crystal & system & functional & remark & Ta 4f7/2 CLS relative to the substrate component [eV] & initial-state Ta 4f7/2 chemical shift referenced to the substrate signal [eV] & final-state (screening) contribution to the Ta 4f7/2 binding energy shift from the substrate line [eV] \\
\hline
adsorbate-free cubic-phase TaN(100) with structural distortion & surface Ta atom (bonded to 5 N, and to C of the adsorbate; 0.6 Å below the adsorbate-free surface's top heavy atom; one of 2 alike) beside intact adsorbed acetylacetone (enol), adsorbate coverage of 0.65 per nm² & r2SCAN ΔSCF on r2SCAN+rVV10 geometries & its lab check passed, but had no case like this; the thin slab distorts; the surface is metastable, as it has a lower form; the slab is probably too thin, so it may be 0.4 eV off; at best metastable, as a reacted form is lower & -0.20 & -0.30 & 0.10 \\